Relaxed structures from a DFT study of the gas-phase ligand exchange SiH2(OCH3)2 + BH3 → SiH3OCH3 + BH2OCH3

They can include metastable forms and fragments. Learned potentials proposed many of the starting structures.

The reactants' complex (1 B, 2 C, 11 H, 2 O and 1 Si atoms, singlet), relaxed in ωB97X-D3(BJ):
17
pbc="F F F"
C 2.039 -0.392 0.79
H 2.581 -1.164 0.225
H 2.3 -0.445 1.855
H 2.271 0.609 0.4
O 0.628 -0.632 0.686
Si -0.121 -1.114 -0.756
H 0.913 -1.924 -1.433
H -1.317 -1.879 -0.361
O -0.45 0.129 -1.737
C -1.553 1.025 -1.632
H -2.458 0.504 -1.279
H -1.317 1.837 -0.928
H -1.745 1.445 -2.63
B -0.308 0.367 1.587
H -1.426 0.105 1.184
H -0.1 0.042 2.734
H 0.064 1.487 1.295
